First-principles data

r2SCAN predicts that TlBe$_{2}$(BO$_{3}$)F$_{2}$ in R32 (remark: signs depend on the cell's orientation) has a linear electrooptic coefficient r11 (ionic term) of -0.15 pm/V and a linear electrooptic coefficient r41 (ionic term) of 0.13 pm/V.
r2SCAN gives Na$_{6}$ZnS$_{4}$ in P6$_{3}$mc a one-dimensional rms displacement of Na atoms at 0 K of 0.073 Å, a one-dimensional rms displacement of Zn atoms at 0 K of 0.048 Å and a one-dimensional rms displacement of S atoms at 0 K of 0.058 Å.
r2SCAN predicts that Ca6GeO8 in Fm-3m has a pressure coefficient of the highest-frequency mode of 3.1 cm-1/GPa, a Gruneisen parameter of the highest phonon mode of 0.68, a minimum of −∂ln ω$_{i}$/∂ln V over modes with ω$_{i}$ ≥ 50 cm-1 of 0.68 and a bulk modulus B of 116 GPa.
HSE06 with spin–orbit coupling gives free carriers (electrons) in sodium persulphate in P-1 (remark: The electrons are so heavy that they may hop rather than move in bands, which the calculation assumes) a S at carrier concentration 1e+18 cm⁻³ and T = 600 K of -792 uV/K, a S at carrier concentration 1e+19 cm⁻³ and T = 600 K of -593 uV/K, a S at carrier concentration 1e+20 cm⁻³ and T = 600 K of -394 uV/K and a S at carrier concentration 1e+21 cm⁻³ and T = 600 K of -192 uV/K.